Calculated properties

Crystal  Case  Functional  Remark  net growth per cycle (GPC) of Hf at 200 °C [atoms/nm²]  net growth per cycle (GPC) of Si at 200 °C [atoms/nm²]
thermal ALD of HfSi on Si-terminated HfSi(210) (axes b < c < a) from HfCpCl3, then Si2Cl6, then H2  doses: 10 Pa for 2 s then 100 Pa for 10 s then 100 Pa for 10 s, with 5 s purges  a mean-field microkinetic model on r2SCAN+rVV10//rev-vdW-DF2 (worse than guessing on published processes)  this model missed its lab check; the model has no sink for the precursor's carbon, so any that stays limits growth; some by-products' volatility is assumed; no growth of HfSi, with solid C favoured; that may be false, as this functional puts deposition too far uphill; not yet steady  0.00  0.065